{"compound": "ScNbO4", "space_group": "#119", "method": "MS2", "remark": "doubtful", "average electron effective mass [m_e]": 0.49}
{"compound": "AlScO3", "space_group": "C2/m", "method": "PBEsol", "E_f [eV/atom]": -3.36}
{"compound": "HfZrO4(010) slab", "space_group": "#59", "system": "thickness t = 3.6 Å", "method": "revPBE", "E_vac − E_VBM [eV]": 5.92}
{"compound": "chalcopyrite CuAlS2", "space_group": "I-42d", "system": "(110) surface, 5.6 Å film", "method": "r²SCAN", "E_surf [J/m2]": 0.61}
{"compound": "Co2GeSi", "space_group": "P21", "method": "PET-OMat-S (machine-learned potential)", "cell volume per atom [Å³/atom]": 11.7}
{"compound": "YP", "space_group": "#225", "method": "PBE", "DOS within ~0.2 eV of E_F [states/eV per atom]": 0.108}
{"compound": "ilmenite-type ZnSnO3(0001) slab", "system": "thickness t = 4.8 Å", "method": "PBEsol", "remark": "doubtful: it includes the strain energy of another functional's geometry", "E_surf [J/m2]": 0.47}
{"compound": "AlGa2P2As", "space_group": "#44", "method": "HSE06@PBE", "computed max. energy gap near E_F [eV]": 2.187, "computed occupied-unoccupied gap [eV]": 2.187}
{"compound": "1T-PtSSe", "system": "ultrathin sheet, 5L", "method": "PBE+D3(BJ)", "remark": "doubtful", "DOS within ~0.2 eV of E_F [states/eV per atom]": 0.162}
{"compound": "Zn2SeS", "space_group": "P3m1", "system": "neutral S vacancy (site 2 of 2), 32-atom cell, from the pure elements", "method": "LDA", "remark": "doubtful: it includes the strain energy of another functional's geometry", "formation energy [eV]": 4.29}
{"compound": "AlBN2", "space_group": "#160", "method": "PBEsol", "computed max. energy gap near E_F [eV]": 2.792, "computed occupied-unoccupied gap [eV]": 2.792}
{"compound": "NbCrP", "space_group": "#62", "system": "Ni_Cr defect, 1 out of 8", "method": "PBE", "a-axis length [Å]": 6.239, "lattice constant b [Å]": 3.551, "lattice constant c [Å]": 7.329, "⟨d⟩ from the doped site to its 12 NNs [Å]": 2.666, "change in average atomic volume [%]": -0.709}
{"compound": "V5S4", "space_group": "#87", "system": "Te_S defect, 1 out of 12", "method": "PET-OMat-S (machine-learned potential)", "substitution energy [eV]": 1.99}
{"compound": "AuGa2(110) slab", "space_group": "#225", "system": "thickness t = 4.4 Å", "method": "PBE+D3", "computed electronic band gap [eV]": 0.00, "measured": "bulk AuGa2 (CaF2 type, Fm-3m): band gap 0 eV (a metal, no gap)"}
{"compound": "PdNiSi2", "space_group": "#31", "system": "Ag_Pd defect, 1 out of 8", "method": "PBEsol", "DOS within ~0.4 eV of E_F [states/eV per atom]": 0.298}
{"compound": "Ge2SSe", "space_group": "#6", "system": "ultrathin sheet, 2L", "method": "LDA", "hole conductivity effective mass (directional harmonic mean) [m_e]": 0.315}
{"compound": "Li3PSe3S", "space_group": "#8", "method": "LDA", "bulk modulus [GPa]": 34}
{"compound": "Zn6S5Te", "space_group": "#8", "system": "Ga_Zn defect (site 5 of 6), 1 out of 12", "method": "PBE", "substitution energy [eV]": 1.23}
{"compound": "MgZn3O4", "space_group": "#36", "method": "AM05", "average electron effective mass [m_e]": 0.22}
{"compound": "Ba2CoMnO5", "space_group": "P4/mmm", "method": "PBE", "volumetric mass density [g/cm³]": 6.155, "⟨d_NN⟩ [Å]": 2.116, "a-axis length [Å]": 5.636, "lattice constant c [Å]": 3.979, "mean interatomic distance between barium and its 10 nearest neighbouring atoms [Å]": 2.818}
{"compound": "HfTaC2", "space_group": "P4/mmm", "system": "neutral Hf vacancy, 32-atom cell", "method": "PBEsol", "DOS within ~0.4 eV of E_F [states/eV per atom]": 0.250}
{"compound": "CdTe", "system": "(110) film, about 9 Å thick, with Se for the outermost Te", "method": "HSE06@PBE", "computed E_g^dir [eV]": 1.718}
{"compound": "Ir2B3(100) slab", "space_group": "#12", "system": "thickness t = 10.5 Å", "method": "r²SCAN", "DOS within ~0.2 eV of E_F [states/eV per atom]": 0.245}
{"compound": "SrCuP(11-20) slab", "space_group": "#194", "system": "thickness t = 8.3 Å", "method": "PBE", "⟨d_NN⟩ [Å]": 2.523, "extent of the slab's atomic coordinates along the surface normal [Å]": 6.263, "shortest nearest-neighbor distance [Å]": 2.248}